DFT results

Crystal	Case	Method	Remark	Calculated bandgap (at the transition state) [eV]
cation-codoped polar orthorhombic Hf0.5Zr0.5O2 containing Ba (3.12% of cation sites) and W (3.12% of cation sites)	fully relaxed, one Hf15Zr15BaWO64 SQS, uniform switching through the tetragonal P4_2/nmc structure	HSE06 on r²SCAN+rVV10 geometries	the tetragonal structure is no minimum here, so the path may pass by others	4.21